Calculated properties

We ran GGA-PBEsol on orthorhombic ordered Ga$_{0.5}$Al$_{0.5}$Bi (Aem2, orthorhombic) and found that its volume is 31.9 Å³ per atom.
We ran r²SCAN on orthorhombic B$_3$Al$_4$As$_6$Sb (Imm2, orthorhombic) and found that its volume is 19.5 Å³ per atom.
When Al2TeO6 (P-31m) (-1.5% biaxial strain in the (11-20) plane) is calculated with HSE, the volume is 9.0 Å³ per atom.
We ran rev-vdW-DF2 on monoclinic In$_2$Al$_2$Ga$_2$Te$_5$Se (Cm, monoclinic) (uniaxial strain ∥ [010]: +1.5%) and found that its volume is 31.8 Å³ per atom.
When tetragonal CaAg$_2$GeS$_4$ (I-42m, tetragonal) (uniaxial strain ∥ [001]: -1%) is calculated with GGA-PBEsol, the volume is 20.7 Å³ per atom.
When La2NiCuSi4 (Amm2) (+2.4% biaxial strain in the (001) plane) is calculated with MACE-MPA-0 (machine-learned potential), the volume is 19.0 Å³ per atom.
We ran r2SCAN+D3(BJ) on monoclinic C$_6$Br$_3$F$_3$ (C2/c, monoclinic) and found that its volume is 16.8 Å³ per atom.
We ran HSE on tetragonal Cd$_2$InVAs$_4$ (I-4, tetragonal) (ε$_{biax}$ = +1.5% in the (001) plane) and found that its volume is 26.6 Å³ per atom.
We ran r2SCAN+D3(BJ) on orthorhombic CaMgTi$_4$O$_{10}$ (Amm2, orthorhombic) (uniaxial strain ∥ [001]: +1%) and found that its volume is 13.8 Å³ per atom.
When C4H9PO4S (Pc) is calculated with MACE-MPA-0+D3(BJ) (machine-learned potential), the volume is 11.2 Å³ per atom.
We ran r²SCAN on GdMgAsO (P4/nmm) and found that its volume is 18.8 Å³ per atom.
We ran PET-OMAD-S (machine-learned potential) on ScGe3O6H3 (R3m) (at 3 GPa) and found that its volume is 12.2 Å³ per atom.